Ca<sub>2</sub>TlNaCl<sub>6</sub> in #146
functional: r2SCAN+rVV10
mean Bader effective charge Q<sub>B</sub> of Na: 0.89 e
mean Bader effective charge Q<sub>B</sub> of Tl: 0.76 e
mean Bader effective charge Q<sub>B</sub> of Ca: 1.60 e
mean Bader effective charge Q<sub>B</sub> of Cl: -0.81 e

Mn<sub>2</sub>BiSe<sub>4</sub> in #63
functional: r2SCAN
nearest-neighbour bond length d(Mn–Se): 2.53 Å
nearest-neighbour bond length d(Bi–Se): 2.85 Å

C in P6/mmm
functional: r2SCAN+rVV10
ε″ (interband, 3 eV): 4.9
ε″ (interband, 5 eV): 3.3

InAg<sub>2</sub>Mg in #225
functional: r2SCAN
real part of the relative permittivity at 633 nm: -3.6
imaginary part of the dielectric constant at a wavelength of 633 nm: 32

perovskite CrMn<sub>2</sub>SbO<sub>6</sub>
functional: r2SCAN+U
absolute value of the spin moment μ<sub>S</sub> at the Mn site (SOC included): 4.21 μB
absolute value of the spin moment μ<sub>S</sub> at the Cr site (SOC included): 2.43 μB

Ag<sub>5</sub>PtSr<sub>6</sub> in #65
functional: r2SCAN
nearest-neighbour bond length d(Sr–Pt): 3.23 Å
nearest-neighbour bond length d(Sr–Ag): 3.28 Å

YCuSn in Pnma
functional: HSE06
calculated energy band gap: 0.0 eV

La4Ce3YN8 in R-3m
functional: r2SCAN
cerium 4f occupation number per atom: 1.0
cerium 4f band centre (filled states only, Fermi level at zero): -1.11 eV
yttrium 4d occupation number per atom: 1.3
yttrium 4d band centre (filled states only, Fermi level at zero): -2.52 eV
nitrogen 2p occupation number per atom: 4.0
nitrogen 2p band centre (filled states only, Fermi level at zero): -2.54 eV